When the band of the skeletal bend at N bonded to two C and Hf (mixed with the skeletal bend at Hf bonded to three N and two O; the 2nd highest in wavenumber of 3 such; 2 modes per cell) at the reacting site after the step O-H* + Hf(NEt2)4 → O-Hf(NEt2)3* + HNEt2 on α-cristobalite SiO2(101) with 4.9 single silanols per nm² (1.6 nm² cell) is calculated with DFT-PBEsol (remark: not checked against measurements; the product may have lower forms; less sure, as it couples to atoms that were held), the IR intensity per cell with the field normal to the surface is 19 km/mol.